At the vdW-DF-cx level, Ca3VN3 [Cmcm] (remark: doubtful: it includes the strain energy of another functional's geometry) shows a formation energy from the elements of -1.46 eV atom⁻¹.
At the SevenNet-0+D3(BJ) (machine-learned potential) level, Rb4HfTe4 [I-42m] shows a C11 of 17.40 GPa, a C12 of 5.65 GPa, a C13 of 5.77 GPa, a C33 of 17.28 GPa and a C44 of -0.29 GPa.
At the HSE06 level, Na2SeS [P63mc] shows a calculated VBM–CBM gap of 1.88 eV.
According to HISS, Ti2NiLi5 [I4/mmm] has a calculated VBM–CBM gap of 0.00 eV.
At the PBEsol level, In6AlGaP8 [Amm2] shows a hole conductivity effective mass (directional harmonic mean) of 0.172 m₀.
According to rVV10, Si2HCl5 [P2_1/c] (ε_[001] = +3.6%, uniaxial) has a volume of 25.9 Å3/atom.
According to rVV10, HfTiTe4 [P2/m] has an electronic density of states near the Fermi level (within about 0.4 eV) of 0.485 states/eV per atom.
At the HSE06+D3(BJ) level, Hf3ZrSe8 [R-3m] (remark: doubtful: it includes the strain energy of another functional's geometry) shows a formation energy from the elements of -1.52 eV atom⁻¹.
According to r2SCAN, Sr2VGeO6 [Fm-3m] (+0.75% shear strain between [001] and [110]) has a maximum spin magnetic moment on a single atom of 0.976 μB and a strain energy per atom of -8.863 meV atom⁻¹.
According to PBEsol, YCuO3 [Pbcm] has a formation energy from the elements of -2.16 eV atom⁻¹.
At the HSE06 level, Co6LiZnGa4 [I4/mmm] (+0.5% (100) biaxial strain) shows an electronic density of states near the Fermi level (within about 0.4 eV) of 0.285 states/eV per atom, a strain energy per atom of 0.618 meV atom⁻¹ and a mean in-plane normal stress in the tension-positive convention of 1.723 GPa.
At the HSE06 level, Sr4TiCoO8 [Cmmm] (at 4 GPa) shows a maximum spin magnetic moment on a single atom of 1.010 μB.
According to PET-MAD-S 1.6 (machine-learned potential), Ba4SiCl4 [C2/m] has a bulk modulus of 18 GPa.
According to HSE06, AsSb2S4 [R-3m] (remark: doubtful: it includes the strain energy of another functional's geometry) has a formation energy from the elements of 0.02 eV atom⁻¹.
According to revTPSS, Ag7Al [I4/mmm] (remark: doubtful: it includes the strain energy of another functional's geometry) has a formation energy from the elements of -0.04 eV atom⁻¹.
According to PBEsol, MnPt6In [P4/mmm] has a volume of 15.2 Å3/atom.
At the r2SCAN level, TaAu6Sb [P4/mmm] shows a volume of 18.7 Å3/atom.
According to revTPSS, Ca4SnGeSe6 [C2/m] (remark: doubtful: it includes the strain energy of another functional's geometry) has a formation energy from the elements of -1.53 eV atom⁻¹.
At the optPBE-vdW level, AgSe2O5 [C2/c] (-4.5% (001) biaxial strain, out-of-plane dimension fixed) shows a calculated VBM–CBM gap of 0.00 eV.
At the r2SCAN level, Zr5VC6 [C2/m] (-2.25% (001) biaxial strain) shows a volume of 12.0 Å3/atom.
According to r2SCAN+D4, In3BP2As2 [Cmm2] has a hole conductivity effective mass (directional harmonic mean) of 0.428 m₀.
According to LAK, Sb2Al3PAs4 [Imm2] has an electronic density of states near the Fermi level (within about 0.2 eV) of 0.326 states/eV per atom.
According to HSE06, Pt2Ni2CuRu3 [I4mm] has a calculated VBM–CBM gap of 0.00 eV.
At the SCAN level, Pd2NiPtGe2 [P-4m2] shows an electronic density of states near the Fermi level (within about 0.2 eV) of 0.192 states/eV per atom.